Calculated properties

At the r²SCAN level, MgTaNbO6 (P-42_1m) (under uniaxial strain of -2.4% in the [001] direction, other dimensions fixed) shows a lowest optical phonon frequency at Γ (imaginary shown as negative) of -52.36 cm⁻¹, an ε∞ (isotropic average) of 5.005, a zero-frequency electronic refractive index (directional average) of 2.237 and an optical birefringence (extraordinary minus ordinary) of 0.093.